At the r2SCAN+rVV10 level, TlRhNpSe3 (Cmcm) shows a (ρλ)_max (worst transport axis) of 72.9 ×10⁻¹⁶ Ω m².
According to r2SCAN meta-GGA, Mn3Rh4Sb (I4/mmm, tetragonal) has a main component V_zz of the EFG tensor at Rh of 2.69 ×10²¹ V/m², an asymmetry parameter of the electric field gradient at Rh of 0.59, a main component V_zz of the EFG tensor at Sb of 1.78 ×10²¹ V/m², an asymmetry parameter of the electric field gradient at Sb of 0.00, a Sb quadrupolar coupling constant C_Q (absolute value) of 23.3 MHz and a highest Sb NQR frequency of 7.00 MHz.
At the r2SCAN+U shifted to the HSE06 gap level, Y3Mn2Sb3O14 (R-3m) shows a computed excess of the optical onset over the energy gap of 1.01 eV, a threshold energy for direct absorption of 10 per micrometer of 5.37 eV, a 589 nm absorption coefficient due to k-conserving transitions of 0.00 per μm and a photovoltaic efficiency limit of a 0.5 μm film from direct optical transitions of 2.4 %.
According to r2SCAN meta-GGA, Ba3Zn4Al2 (C2/m, monoclinic) has a main component V_zz of the EFG tensor at Al of 1.06 ×10²¹ V/m², an asymmetry parameter of the electric field gradient at Al of 0.71, an Al quadrupolar coupling constant C_Q (absolute value) of 3.76 MHz and a highest Al NQR frequency of 1.04 MHz.